Computed values

With PBE, we obtain for Pb2ZrSnO6 in Cm a mean Sn-site bond distance (CN = 4) of 2.071 Å.

Calculations on SnSi3O8 in C2 with PBEsol yield a mean Sn-site bond distance (CN = 4) of 1.944 Å.

Calculations on In2SnSiO7 in Cm with PBEsol yield a mean Sn-site bond distance (CN = 4) of 1.968 Å.

Calculations on Ge3Sn in C2/m with PBEsol yield a mean Sn-site bond distance (CN = 4) of 2.634 Å.

Calculations on HfSnO4 in P21/m with PBE yield a mean Sn-site bond distance (CN = 4) of 2.085 Å.